We ran WC on Pb3Se3SnTe in Amm2 and found that its energy of formation is -0.52 eV/atom. We ran r2SCAN on Ti3Ru2NiGa2Al in Amm2 and found that its energy of formation is -0.62 eV/atom. We ran r2SCAN+rVV10 on Al2Ga2InP5 in I-4m2 (remark: doubtful: it includes the strain energy of another functional's geometry) and found that its energy of formation is -0.55 eV/atom. We ran AM05 on Br6CsRuTl in F-43m (remark: doubtful: it includes the strain energy of another functional's geometry) and found that its energy of formation is -0.78 eV/atom. When TiPtSi2 in Pmmm is calculated with r2SCAN, the energy of formation is -0.55 eV/atom. When CaIn2Pb in P4/mmm is calculated with PET-MAD-S 1.6 (machine-learned potential), the energy of formation is -0.39 eV/atom. We ran PBEsol on WNiGa in Cmmm and found that its energy of formation is -0.01 eV/atom. We ran AM05 on C2La3Sn in I4/mmm and found that its energy of formation is -0.07 eV/atom. When Cd2CuSe4Sn in Imm2 is calculated with HSE06 (remark: doubtful: it includes the strain energy of another functional's geometry), the energy of formation is -0.17 eV/atom. When Mn4NbZr3 in Pmmm is calculated with MACE-MPA-0 (machine-learned potential), the energy of formation is -0.09 eV/atom. When Al6GaP7 in R3m is calculated with PBEsol, the energy of formation is -0.55 eV/atom. We ran RPA@r2SCAN on GeHfIrLi in F-43m (remark: doubtful: it includes the strain energy of another functional's geometry) and found that its energy of formation is -0.76 eV/atom. We ran r2SCAN on NiSc3Zn2 in P-3m1 and found that its energy of formation is -0.42 eV/atom. When Hf5Ir4Rh in P4/mmm is calculated with r2SCAN, the energy of formation is -0.99 eV/atom. When PbTh in I41/amd is calculated with HSE06 (remark: doubtful: it includes the strain energy of another functional's geometry), the energy of formation is -0.39 eV/atom. We ran PBEsol on Ir4Ta3Ti in P4/mmm and found that its energy of formation is -0.66 eV/atom.